When a Ga atom (bonded to 4 O; 2.80 Å from the defect) at an O vacancy (charge +2; the missing O was bonded to 3 In; nearest metals In at 2.3 Å, In at 2.6 Å, In at 2.7 Å, Ga at 2.8 Å and Ga at 3.1 Å) in amorphous InGaZnO4 quenched at 3 K/ps is calculated with DFT-r2SCAN (remark: such values missed their lab check; a learned potential made the glass), the C_Q(⁷¹Ga) is 24.5 MHz and the electric-field-gradient (EFG) asymmetry η is 0.56.
We ran LAK on r2SCAN geometries on a Ga atom (bonded to 4 O; 3.47 Å from the defect) at interstitial H (charge +1; as a hydroxyl; nearest metals Ga at 2.4 Å, Zn at 2.7 Å, In at 2.7 Å, Ga at 2.8 Å and In at 3.0 Å) in amorphous In-Ga-Zn oxide (In:Ga:Zn = 1:2:1) (remark: such values missed their lab check; a learned potential made the glass) and found that its C_Q(⁷¹Ga) is 11.0 MHz.
When a Ga atom (bonded to 4 O at 1.83 to 1.92 Å) in amorphous In-Ga-Zn oxide (In:Ga:Zn = 2:2:1) (defect-free, quenched sample 8) is calculated with HSE06 on r2SCAN geometries (remark: such values missed their lab check; a learned potential made the glass), the C_Q(⁷¹Ga) is -15.2 MHz.
We ran LAK on r2SCAN geometries on a Ga atom (bonded to 4 O; 3.77 Å from the defect) at interstitial H (charge -1; as H on metal; nearest metals Ga at 1.6 Å, Ga at 2.5 Å, Ga at 2.6 Å, Ga at 2.8 Å and Ga at 3.7 Å) in Ga2O3 with an amorphous structure (remark: such values missed their lab check; a learned potential made the glass; usually not the lowest form at this charge; includes a lasting rearrangement of the glass) and found that its C_Q(⁷¹Ga) is -12.8 MHz.
When a Ga atom (bonded to 5 O; to 4 O without the defect; 2.54 Å from the defect) at interstitial H (charge -1; as a hydroxyl; nearest metals Ga at 2.5 Å, In at 2.7 Å, Ga at 2.8 Å, In at 3.1 Å and Ga at 3.3 Å) in amorphous InGaO_x (In/Ga = 1/1) is calculated with HSE06 on r2SCAN geometries (remark: such values missed their lab check; a learned potential made the glass; it may ionize in a larger cell; metals trap two of the electrons, and in HSE06 such forms are almost never as stable as charge +1; includes a lasting rearrangement of the glass), the C_Q(⁷¹Ga) is -17.0 MHz.
We ran LAK on r2SCAN geometries on a Ga atom (bonded to 4 O at 1.81 to 1.94 Å) in amorphous In-Ga-Zn-O (In:Ga:Zn = 1:4:1) (defect-free quenched configuration #1) (remark: such values missed their lab check; a learned potential made the glass) and found that its C_Q(⁷¹Ga) is 26.1 MHz.
When a Ga atom (bonded to 4 O; 3.66 Å from the defect) at an O vacancy holding one H (charge -1; as H on metal; the missing O was bonded to 3 Ga; nearest metals Ga at 1.8 Å, Ga at 1.9 Å, Ga at 2.2 Å, Ga at 3.3 Å and Ga at 3.9 Å) in amorphous InGaO_x (In/Ga = 1/5) is calculated with LAK on r2SCAN geometries (remark: such values missed their lab check; a learned potential made the glass; metals trap two of the electrons, and in HSE06 such forms are almost never as stable as charge +1; the sign means little, as η is near 1), the C_Q(⁷¹Ga) is 14.0 MHz.
When a Ga atom (bonded to 4 O; to 5 O without the defect; 3.41 Å from the defect) at interstitial H (charge -1; as a hydroxyl; nearest metals Ga at 2.4 Å, Zn at 2.5 Å, In at 3.1 Å, Ga at 3.4 Å and Zn at 3.7 Å) in amorphous In-Ga-Zn oxide (In:Ga:Zn = 1:3:2) is calculated with LAK on r2SCAN geometries (remark: such values missed their lab check; a learned potential made the glass; it may ionize in a larger cell; metals trap two of the electrons, and in HSE06 such forms are almost never as stable as charge +1), the C_Q(⁷¹Ga) is -20.1 MHz.
We ran HSE06 on r2SCAN geometries on a Ga atom (bonded to 4 O; 3.31 Å from the defect) at an O vacancy holding one H (charge -1; as H on metal; the missing O was bonded to 3 Ga; nearest metals Ga at 1.9 Å, Ga at 1.9 Å, Ga at 2.3 Å, Zn at 3.2 Å and Ga at 3.3 Å) in amorphous GaZnO_x (Ga/Zn = 2/1) (remark: such values missed their lab check; a learned potential made the glass; metals trap two of the electrons, and in HSE06 such forms are almost never as stable as charge +1) and found that its C_Q(⁷¹Ga) is -13.6 MHz.
When a Ga atom (bonded to 4 O; 3.99 Å from the defect) at an O vacancy holding one H (charge +1; as H on metal; the missing O was bonded to 3 In; nearest metals In at 2.0 Å, In at 2.2 Å, In at 2.2 Å, Ga at 3.0 Å and Zn at 3.1 Å) in amorphous In-Ga-Zn-O (In:Ga:Zn = 4:2:3) is calculated with DFT-r2SCAN (remark: such values missed their lab check; a learned potential made the glass), the C_Q(⁷¹Ga) is 23.7 MHz and the electric-field-gradient (EFG) asymmetry η is 0.30.
We ran DFT-r2SCAN on a Ga atom (bonded to 4 O at 1.83 to 1.90 Å) in amorphous In-Ga-Zn-O (In:Ga:Zn = 2:3:1) (defect-free quenched configuration #1) (remark: such values missed their lab check; a learned potential made the glass) and found that its C_Q(⁷¹Ga) is 7.6 MHz and its electric-field-gradient (EFG) asymmetry η is 0.25.
We ran LAK on r2SCAN geometries on a Ga atom (with a share of the trapped electrons; neighbours O at 1.86 and 1.90 Å; H at 1.99 Å; nearest metal Ga at 2.48 Å; 1.99 Å from the defect) at an O vacancy holding one H (charge -1; as H on metal; the missing O was bonded to 1 In, 1 Ga and 1 Zn; nearest metals Zn at 1.9 Å, In at 2.2 Å, Ga at 2.4 Å, Ga at 3.0 Å and Ga at 3.4 Å) in amorphous In-Ga-Zn-O (In:Ga:Zn = 2:1:1) (remark: such values missed their lab check; a learned potential made the glass; metals trap two of the electrons, and in HSE06 such forms are almost never as stable as charge +1; includes a lasting rearrangement of the glass) and found that its C_Q(⁷¹Ga) is 39.8 MHz and its electric-field-gradient (EFG) asymmetry η is 0.83.